Simulation summary

HSE06 + transition-state theory with a kT/h prefactor run on near-interface N dangling bond with three Ga back bonds for Si₃N₄ on polar-oriented GaN, 0.8 Å into the GaN from interface 2, the N face, (000-1), of GaN against Si3N4, total charge 0, reaction: N-H + H′2 → N-H′ + HH′ (remark: one path at one site in one model; more than one step, with one saddle converged; not checked against measurements) finished: decadic logarithm of the forward rate constant in 1/s, corrected for zero-point energy, at 125 °C = -9.3, decadic logarithm of the forward rate constant in 1/s, corrected for zero-point energy, at 400 °C = 0.0, log10 of the backward rate constant in s⁻¹, including ZPE correction, at 125 °C = -9.3, log10 of the backward rate constant in s⁻¹, including ZPE correction, at 400 °C = 0.0
PBEsol on r²SCAN+rVV10 geometries run on the 180° domain wall on (10-10) in wurtzite Al0.750Y0.250N, the zigzag inversion boundary IDB*, one random arrangement of 216 sites (remark: not checked against measurements) finished: wall energy = 107 mJ/m², mean energy barrier for one-step propagation of a planar domain wall = 371 mJ/m²
LC-ωPBE-D3(BJ)/SMD//B3LYP-D4 run on the aqueous oxidation of the Ge-H bond of GeH(SiH3)(OH)-H (a cluster model of SiGe) by HO2⁻, 3 further explicit waters, etchant at 1 mol/L, multistep oxidation (remark: this method missed its lab check; the change with temperature is unreliable; ωB97M-V's barriers for Ge and SiGe are far above those from measured etch rates) finished: per-bond log10 TST rate (rate in s⁻¹) for 1 M etchant at T = 80 °C = -9.0
HSE06 ΔSCF run on SiO2 on Si(001), O atom (bonded to 1 H at 0.96 Å and 1 Si at 1.61 Å with an angle of 115°; 3.8 Å into the amorphous SiO2 from the interface) in a stack (remark: atoms' shifts narrowly missed their lab check; one small model of the interface) finished: O 1s binding energy shift relative to the average inside the amorphous SiO₂ = -0.11 eV
ωB97M-V with measured sublimation enthalpies run on reaction Ru(CH2CHCHCH2)(CO)3(g) + 9/16 chd(g) → Ru(s) + 15/16 C6H6(g) + 13/16 CH2CHCHCH2(g) + 3/2 CO2(g), chd: 1,3-cyclohexadiene (remark: this method missed its lab check) finished: ΔH(298 K) of reaction = -1.43 eV
RPBE on rescaled r²SCAN geometries run on Al₃Sc [Pm3̄m, #221], migration of the I interstitial, stable configuration: substitutional I on the Al sublattice plus the ejected Al atom (remark: not checked against measurements; the small cell strains the interstitial, raising its energy; the small cell strains the saddle, raising its energy) finished: Em (3D diffusion, without ZPE) = 1.19 eV, energy barrier to diffusion in 3D with zero-point vibrational energy from r2SCAN = 1.19 eV
LC-ωPBE-D3(BJ)/SMD//B3LYP-D4 run on the aqueous reaction H3PO4 + Si(OH)3(OAl(OH)2(H2O)) → P(O)(OH)2(OAl(OH)2(H2O)) + Si(OH)4, undissociated molecules at 1 mol/L in pure water, no explicit solvent (remark: checked against only a few measurements) finished: change in Gibbs energy on reaction at 25 °C = -22.6 kJ mol⁻¹
RPBE ΔSCF on r²SCAN+rVV10 geometries run on gaseous triethylgallium (GaEt3), Ga atom (bonded to 3 C), isolated-molecule calculation (remark: its lab check passed, but lacked some of these elements; its calibration, in a metal, may not carry over) finished: Ga 2p3/2 BE (vs. E_vac, one-point calibration to experiment) = 1122.61 eV
HSE06 run on ZrO₂:Al,Ge (P21/c monoclinic), Al on 6.25% and Ge on 3.12% of cation sites, compensating vacancies on 1.56% of O sites, fully relaxed, single Zr₂₉Al₂GeO₆₃ SQS (remark: not checked against measurements) finished: ⟨ε∞⟩ = 4.40
DD-PBE0 on r²SCAN geometries run on added Al atom in a-SiOCN (11% H), q = +3, midgap Fermi level, mean over the most stable site in each supercell (remark: not checked against measurements; the glass is a bond-switching model; the glass settled further in some cells) finished: incorporation energy relative to an isolated Al atom = 0.09 eV
r²SCAN+rVV10//rev-vdW-DF2 run on the reaction CH3N* → CH3* + N* on Al/Ir-terminated IrAl(110) (remark: the same calculation in rev-vdW-DF2 missed its lab check) finished: energy barrier for the surface reaction from the adsorbed initial state = 1.96 eV
HSE06 on r²SCAN geometries run on indium zinc oxide (amorphous, 1 In per 1 Zn), In atom (bonded to 6 O at 2.14 to 2.36 Å), no defects, quench #1 (remark: such values missed their lab check, which had only other elements; a learned potential made the glass) finished: C_Q(¹¹⁵In) = -201 MHz
r2SCAN run on amorphous InGaZnO₄ (a-InGaZnO₄), Zn atom (bonded to 4 O; 3.92 Å from the defect) at interstitial H (charge +1; as a hydroxyl; nearest metals Zn at 2.3 Å, Zn at 2.3 Å, Zn at 2.5 Å, In at 2.6 Å and Ga at 2.9 Å) (remark: such values missed their lab check; a learned potential made the glass) finished: nuclear quadrupole coupling constant C_Q of ⁶⁷Zn = 23.8 MHz, ηQ = 0.85
HSE06-D3(BJ)//r²SCAN+rVV10 run on amorphous SiO₂ with 4.1 OH/nm², reaction [C6H4N3]* + MoCl5 → Cl* + [C6H4N3]MoCl4 at a full inhibitor layer of benzotriazole (bound by benzotriazole + OH* → C6H4N3* + H2O; 2.1 per nm²), surface cell area 1.45 nm² (remark: not checked against measurements; one patch of a glass that a learned potential made; the slab has a lower form) finished: reaction energy to the fully separated products, referenced to the separated reactants = 0.69 eV
LAK on r²SCAN geometries run on 3C-SiC (F-43m) with Sn on 1.56% of the C sites (7.6×10²⁰ cm⁻³), periodic array of neutral dopants, at the undoped r2SCAN lattice, no spin-orbit coupling (remark: not checked against measurements) finished: doping-induced valence band edge shift (aligned at the host cores) = -0.132 eV, spectral weight retained by the valence band edge = 83 %, fraction of the valence band edge state on tin = 1.4 %, host-core-aligned shift of the conduction band minimum (CBM) with doping = -0.040 eV, fraction of spectral weight preserved at the conduction band edge = 97 %, Sn character of the CBM = 2.0 %
r²SCAN+rVV10 run on vacancy-compensated Y-doped Pca2₁ HfO₂, Y on 6.25% of cation sites and vacancies on 1.56% of O sites, (111) film, equibiaxial strain -2%, one SQS realization, cell contents Hf₃₀Y₂O₆₃ finished: Born effective charge Z* of Y (average) = 3.97 e, Born effective charge Z* of Hf (average) = 5.17 e, Born effective charge Z* of O (average) = -2.59 e
r²SCAN ΔSCF on r²SCAN+rVV10 geometries run on β-Si₃N₄(0001) surface with 6.0 NH₂ and 6.0 NH groups per nm², Cl atom (in ClH3NSi; bonded to Si) of the adsorbed product of the step N-SiHCl2* + NH3 → N-SiHCl(NH2)* + HCl (earlier: SiHCl3 binds at N-H and loses Cl as HCl), 0.67 nm⁻² coverage (remark: not checked against measurements; the product may have lower forms) finished: Cl 2p3/2 core-level shift (CLS) from the line of Cl bound to Si in gas-phase SiHCl₃ = -2.57 eV, initial-state part of BE(Cl 2p3/2) − BE(2p3/2 of Si-bonded Cl in SiHCl₃ gas) = -1.56 eV, screening term in ΔEB(Cl 2p3/2) relative to Si-bound Cl in SiHCl₃(g) = -1.01 eV
r²SCAN+rVV10 run on amorphous sp²-BN, one He atom, most favorable site in one cell, center to nearest glass atom 3 Å before insertion, shortest contact after insertion 3.00 Å for He–B (remark: not checked against measurements; the glass is a bond-switching model) finished: E(host + dissolved gas) − E(host) − E(free gas) = -0.06 eV, solution-energy zero-point correction ΔE_ZPE = 0.01 eV
ωB97X-D3(BJ) run on gaseous AsFCl⁺, singlet, cation of: chlorofluoroarsenic finished: harmonic vibrational frequency of mode 1 of 3 (ascending order) = 254 cm⁻¹, harmonic vibrational frequency of mode 2 of 3 (ascending order) = 537 cm⁻¹, harmonic vibrational frequency of mode 3 of 3 (ascending order) = 810 cm⁻¹
RPBE on rescaled r²SCAN geometries run on Ru₂Al₃ [I4/mmm, #139], F interstitial defect, lowest-energy site, F coordinated by 3 Al and 1 Ru, relative to gas-phase F₂ (remark: not checked against measurements) finished: E_sol (no ZPE) = 0.11 eV, energy of solution corrected for zero-point vibrations using r2SCAN frequencies = 0.13 eV
detailed balance with unit sticking on RPBE//rev-vdW-DF2 run on Mo(110) with adsorbed Mo(CO)₆ (remark: the same calculation in rev-vdW-DF2 missed its lab check on binding energies) finished: base-10 logarithm of the desorption rate constant in s⁻¹ at 200 °C = -2.9, base-10 logarithm of the desorption rate constant in s⁻¹ at 300 °C = 1.0, base-10 logarithm of the desorption rate constant in s⁻¹ at 400 °C = 3.7
LDA run on MoS₂/WS₂/WS₂ trilayer with AbA BaB AbA stacking (bottom to top), site order bottom to top, uppercase = anion, coherently strained layers (remark: not checked against measurements; the LDA lacks long-range dispersion) finished: interlayer binding energy per unit area per interface = 12.74 meV/Å²
r²SCAN ΔSCF on r²SCAN+rVV10 geometries run on bare CoSi₂(111) slab whose topmost trilayer is Si–Co–Si, surface Si atom (bonded to 3 Co and 3 Si, and to Cl of the adsorbate; level with the adsorbate-free surface's top heavy atom) beside reacted SiH2Cl2 (split into ClH2Si (on Co and Si) and Cl (on Co and Si)), 0.91 nm⁻² coverage (remark: its lab check passed, but had no case like this; other products may be lower) finished: Si 2p3/2 binding energy (referenced to the Fermi level, calibrated to one measured line) = 99.62 eV, ΔBE(Si 2p3/2) vs. the substrate peak = 0.23 eV, Si 2p3/2 initial-state shift vs. the substrate line = 0.31 eV, final-state (screening) contribution to the Si 2p3/2 binding energy shift from the substrate line = -0.08 eV
r2SCAN run on NiAl [Pm-3m], free-standing 1.07 nm thick (111) film, 13 atomic layers, both faces Al-terminated (remark: not checked against measurements) finished: energy per atom relative to the bulk crystal at 0 K (excess atoms referenced to Al metal) = 0.218 eV atom⁻¹, nominal-area surface energy γ (0 K, excess atoms at the chemical potential of bulk Al metal) = 1.60 J/m²